Q: What does WC give for Cu3Au-type NbIr3?
A: The DOS within ~0.2 eV of E_F is 0.391 states/eV per atom and the avg. Fermi velocity v_F is 6.110 10⁵ m/s.

Task: estimate the DFT-PBE result for beta′-CdAg.
Answer: DOS within ~0.2 eV of E_F 0.249 states/eV per atom, avg. Fermi velocity v_F 14.63 10⁵ m/s, G_VRH 18.18 GPa, Young's modulus E in the Hill approximation 50.54 GPa, C11 80.43 GPa and C12 74.49 GPa

Q: What does DFT-PBEsol give for zinc-blende CdSe [F-43m]?
A: The E − E_WZ is -1.14 meV/atom.

Q: What does DFT-PBEsol give for CaSn2Sb2 [P-3m1] (remark: without LO-TO splitting)?
A: The highest-frequency Γ mode without LO–TO splitting is 123 cm^-1.